Crystal	Space group	Method	Result
Ni15CuAl4	P4/mmm	r²SCAN	net magnetization 0.30 T; Fermi-level spin polarization -61 %
Tl3Sc3PaSe8	R-3m	HSE06	calculated smallest direct band-gap energy E_g,dir 1.58 eV
Pd8Se	I4/mmm	r²SCAN	shortest Pd–Pd distance 2.76 Å; nearest-neighbour bond length d(Pd–Se) 2.78 Å
Tl3Cu2Cl4F2	I4/mmm	r²SCAN	size of the spin moment per copper atom with spin-orbit interaction included 0.22 Bohr magnetons
Sr2RhAu3Ge4	P-4m2	r²SCAN	4d orbital population per Rh atom (occupied states) 8.5; centroid of the occupied Rh 4d PDOS (E_F = 0) -2.34 eV; 5d orbital population per Au atom (occupied states) 9.6; centroid of the occupied Au 5d PDOS (E_F = 0) -5.38 eV; 4s orbital population per Ge atom (occupied states) 1.6; centroid of the occupied Ge 4s PDOS (E_F = 0) -8.71 eV
SnIrS4	P2/m	r2SCAN+rVV10	K_0 55 GPa
C32H16CuF12N8Sb2	P-1	r2SCAN+rVV10	g(E_F) 0.11 per eV per atom
Nb3Zn3N	Fd-3m	r²SCAN	intensity reflection coefficient at 450 nm 45 %; intensity reflection coefficient at 550 nm 50 %; intensity reflection coefficient at 633 nm 52 %; intensity reflection coefficient at 650 nm 53 %